{"formula": "Sc3Hf2Sb3", "sg": "P63/mcm", "xc": "r2SCAN+rVV10", "average volume per atom [Å^3/atom]": 22}
{"formula": "TaNb2B4", "sg": "Immm, #71", "xc": "r2SCAN", "average volume per atom [Å^3/atom]": 10}
{"formula": "SrP3", "sg": "C2/m, #12", "xc": "r2SCAN", "average volume per atom [Å^3/atom]": 23}
{"formula": "MgCd2Se3", "sg": "Imm2", "xc": "r2SCAN+rVV10", "average volume per atom [Å^3/atom]": 28}